Simulation summary

TmH3 in P63/mmc; hybrid DFT (HSE06); density of states within about 0.2 eV of the Fermi energy 0.015 states/eV per atom; largest local spin magnetic moment μ_spin 1.953 μ_B
Co8W in No. 139, (001) slab, thickness t = 3.5 Å; DFT (r2SCAN); density of states within about 0.2 eV of the Fermi energy 0.770 states/eV per atom; near-EF spin polarization -27.83 %; largest local spin magnetic moment μ_spin 1.758 μ_B
Ca2GaPd6 in No. 12, (001) slab, thickness t = 5.9 Å; DFT-LDA; density of states within about 0.2 eV of the Fermi energy 0.287 states/eV per atom
η-AuSn4 in No. 68; DFT (PBEsol); density of states within about 0.2 eV of the Fermi energy 0.423 states/eV per atom
HfMgNiZn in No. 216, (110) slab, thickness t = 6.7 Å; HISS+SOC; density of states within about 0.2 eV of the Fermi energy 0.485 states/eV per atom
Mo2Ti2V in No. 166, (0001) slab, thickness t = 9.0 Å; HSEsol; density of states within about 0.2 eV of the Fermi energy 0.799 states/eV per atom
Pd4Te in No. 114, (110) slab, thickness t = 3.8 Å; DFT (PBEsol); density of states within about 0.2 eV of the Fermi energy 1.212 states/eV per atom
AlCuIrNi in No. 216, (110) slab, thickness t = 6.2 Å; BEEF-vdW; density of states within about 0.2 eV of the Fermi energy 0.920 states/eV per atom
CHf3N2Nb in No. 44, (010) slab, thickness t = 11.3 Å; hybrid DFT (HSE06); density of states within about 0.2 eV of the Fermi energy 0.376 states/eV per atom
Ir4Cu in I4/m; r²SCAN+SOC; density of states within about 0.2 eV of the Fermi energy 0.875 states/eV per atom
AlGa2 in No. 123, (001) slab, thickness t = 18.4 Å; PBEsol+SOC; density of states within about 0.2 eV of the Fermi energy 0.354 states/eV per atom
Cu5Pt4 in No. 139, (100) slab, thickness t = 11.8 Å; hybrid DFT (HSE06); density of states within about 0.2 eV of the Fermi energy 0.365 states/eV per atom